Calculated properties

Q: What does HSE06 ΔSCF on r2SCAN+rVV10 geometries give for a C atom (in a molecule with no bond to the surface; bonded to H and 2 C; one of 2 alike) of intact adsorbed pyrrole on OH-terminated amorphous HfO2 (6.7 OH nm⁻²) (coverage 0.84 × 10¹⁴ cm⁻²) (remark: not checked against measurements; one small patch, and a learned potential made the glass)?
A: The core-level C 1s binding-energy shift (relative to C bonded to H and 2 C in gaseous pyrrole) is -0.80 eV.

Task: estimate the PBEsol ΔSCF on r2SCAN+rVV10 geometries result for a C atom (in C12H33N4Zr; bonded to 3 H and C; C-C 1.51 Å) of reacted Zr(NEtMe)4 (turned into C12H33N4Zr (with H from the slab, on O)) on amorphous Al2O3 with 7.2 OH per nm² (coverage 0.45 per nm²) (remark: not checked against measurements; one small patch, and a learned potential made the glass; the surface is metastable, as it has a lower form; other products may be lower).
Answer: core-level C 1s binding-energy shift (relative to C bonded to 3 H and C in gaseous Zr(NEtMe)4) 0.35 eV